Calculations on an unsupported 4-cation-layer (001) slab cleaved from ferroelectric o-Hf0.5Zr0.5O2 (Pca21) (polar axis c, Hf and Zr in alternate planes, with 2 H2O taken up on each face per 26 Å² cell) with r²SCAN+rVV10 (remark: not checked against measurements; it may have no barrier to the lower form; only metastable) yield a relative polar displacement (film center/bulk, along P_bulk) of 19 %, an abs. IP polar displacement, cations vs. anions, film center of 0.071 angstrom and an out-of-plane cation displacement relative to the anions at the slab centre (towards the positive face) of 0.055 angstrom.
With r²SCAN+rVV10, we obtain for an unsupported 8-cation-layer (011) slab cleaved from ferroelectric o-HfO2 (Pca21) (polar axis c, 1×2 cell, with 1 × (OH⁻ added on the positive face and H⁺ added on the negative face) per 74 Å² cell) (remark: not checked against measurements) a relative polar displacement (film center/bulk, along P_bulk) of 60 % and an abs. IP polar displacement, cations vs. anions, film center of 0.110 angstrom.